Computed values

Within r2SCAN meta-GGA, Bi<sub>2</sub>O<sub>7</sub>Sr<sub>2</sub> (Imma, #74) is found to have a hole mass (along c) of 1.4 m_e, a hole mass (along b) of 2.5 m_e and a hole mass (along a) of 15 m_e.
HgNp<sub>2</sub>O<sub>9</sub>Rb<sub>3</sub> (P-3m1, #164) was studied in r2SCAN shifted to the HSE06 gap, where its refractive index at long wavelengths equals 2.17, its electronic permittivity equals 4.73, its refractive index at 589 nm equals 2.27, its birefringence at long wavelengths equals 0.013, its birefringence at 589 nm equals 0.018 and its onset of direct absorption at 1 per μm equals 3.48 eV.
As<sub>2</sub>C<sub>3</sub>Zr<sub>5</sub> (R-3m, #166) was studied in r2SCAN meta-GGA, where its shear modulus equals 116 GPa, its Young's modulus equals 286 GPa, its Poisson ratio equals 0.24, its density equals 6.76 g/cm³, its hydrostatic bulk modulus equals 179 GPa and its universal anisotropy index equals 0.20.
Within r2SCAN meta-GGA, Rh<sub>3</sub>Sc<sub>4</sub> (R-3m, #166) is found to have a states at the Fermi level of 0.60 per eV per atom.
AgGeNiSr (P4/nmm, #129) was studied in r2SCAN meta-GGA, where its field gradient Vzz (Sr) equals -3.97 ×10²¹ V/m², its field gradient's asymmetry (Sr) equals 0.00, its quadrupole coupling size (Sr) equals 29.3 MHz, its highest NQR line (Sr) equals 4.88 MHz, its field gradient Vzz (Ag) equals 11.9 ×10²¹ V/m² and its field gradient's asymmetry (Ag) equals 0.00.
Within r2SCAN meta-GGA, MnNi<sub>9</sub>Sb<sub>2</sub> (P4/mmm, #123) is found to have a bulk modulus of 183 GPa.
Ca<sub>3</sub>Ge<sub>4</sub>Zn<sub>2</sub> (C2/m, #12) was studied in r2SCAN meta-GGA, where its permittivity at 633 nm (ε1) equals 13 and its permittivity at 633 nm (ε2) equals 19.
Within r2SCAN meta-GGA, AgPd<sub>12</sub>Zr<sub>3</sub> (P4/mmm, #123) (remark: metallic, and in good metals electrons carry most of the heat) is found to have a bulk over shear modulus of 2.35, a longitudinal sound speed of 5.01 km/s, a transverse sound speed of 2.61 km/s, a mean sound speed of 2.92 km/s, a Debye temperature of 346 K and a minimum lattice thermal conductivity of 0.90 W/(m K).
Within r2SCAN meta-GGA, Ga<sub>3</sub>RhSn<sub>2</sub>Y<sub>3</sub> (P-62m, #189) is found to have an electrons per atom (filled shells, Ga 4p) of 2.2, a band centre from the Fermi level (filled shells, Ga 4p) of -3.55 eV, an electrons per atom (filled shells, Sn 5s) of 1.2, a band centre from the Fermi level (filled shells, Sn 5s) of -8.11 eV, an electrons per atom (filled shells, Sn 5p) of 2.9 and a band centre from the Fermi level (filled shells, Sn 5p) of -2.89 eV.
Y4Ga2O (I4/mmm) was studied in r2SCAN meta-GGA, where its colour CIELAB (L*) equals 74, its colour CIELAB (a*) equals 2, its colour CIELAB (b*) equals 5 and its colour CIELAB (C*) equals 5.
Within r2SCAN meta-GGA, Hf<sub>4</sub>Sc<sub>3</sub> (P6<sub>3</sub>/m, #176) is found to have a reflectance (450 nm) of 55 %, a reflectance (550 nm) of 55 %, a reflectance (633 nm) of 51 % and a reflectance (650 nm) of 51 %.
Ga<sub>2</sub>S<sub>3</sub>TeZn (P1, #1) was studied in HSE06 hybrid DFT, where its calculated band gap equals 2.66 eV.
Ag<sub>2</sub>CaY (P4/mmm, #123) was studied in r2SCAN meta-GGA, where its mean interband ε2 from 800 to 2500 nm equals 16.
Within r2SCAN meta-GGA, AlIrV<sub>2</sub> (F-43m, #216) is found to have a states at Fermi level with spin-orbit coupling of 0.56 per eV per atom and a cohesive energy with spin-orbit coupling of 5.45 eV/atom.
MoTa<sub>2</sub>Ti<sub>4</sub> (P-1, #2) was studied in r2SCAN meta-GGA, where its reflectance (450 nm) equals 49 %, its reflectance (550 nm) equals 54 %, its reflectance (633 nm) equals 57 % and its reflectance (650 nm) equals 58 %.
Within r2SCAN meta-GGA, AgCdNaS<sub>2</sub> (P3m1, #156) is found to have a volume of 21.8 Å³/atom.
LiYbPd2Sn4 (Amm2) was studied in r2SCAN meta-GGA, where its electrons per atom (filled shells, Yb 5d) equals 1.9, its band centre from the Fermi level (filled shells, Yb 5d) equals -3.96 eV, its electrons per atom (filled shells, Yb 4f) equals 13.8, its band centre from the Fermi level (filled shells, Yb 4f) equals -0.34 eV, its electrons per atom (filled shells, Pd 4d) equals 9.3 and its band centre from the Fermi level (filled shells, Pd 4d) equals -3.64 eV.
Within r2SCAN+U, CsF<sub>7</sub>Pu<sub>2</sub> (Cmmm, #65) is found to have a mean Bader basin volume (Cs) of 38.5 Å³, a mean Bader basin volume (Pu) of 18.4 Å³ and a mean Bader basin volume (F) of 17.4 Å³.
Co<sub>3</sub>Ga<sub>2</sub>Mn<sub>3</sub> (Pmmm, #47) was studied in r2SCAN meta-GGA, where its interband ε2 (3 eV) equals 14 and its interband ε2 (5 eV) equals 7.6.
Y6CN2S2 (C2/m) was studied in r2SCAN meta-GGA, where its volume equals 19.1 Å³/atom.
Cu<sub>5</sub>Y<sub>6</sub> (Immm, #71) was studied in r2SCAN meta-GGA, where its colour CIELAB (L*) equals 73, its colour CIELAB (a*) equals 4, its colour CIELAB (b*) equals 9 and its colour CIELAB (C*) equals 10.
Within r2SCAN+rVV10, CsIr<sub>2</sub>Sb<sub>2</sub> (I4/mmm, #139) is found to have a states at Fermi level with spin-orbit coupling of 0.29 per eV per atom.
CuOSc<sub>3</sub> (Cmcm, #63) was studied in r2SCAN meta-GGA (remark: metallic, and in good metals electrons carry most of the heat), where its electronic thermal conductivity by Wiedemann Franz at 300 K equals 7.0 W/(m K), its bulk over shear modulus equals 1.96, its longitudinal sound speed equals 6.37 km/s, its transverse sound speed equals 3.51 km/s, its mean sound speed equals 3.91 km/s, its Debye temperature equals 461 K and its minimum lattice thermal conductivity equals 1.2 W/(m K).
Cl<sub>4</sub>I<sub>2</sub>Rb<sub>2</sub>Ru (C2/m, #12) was studied in HSE06 hybrid DFT, where its calculated band gap equals 1.39 eV.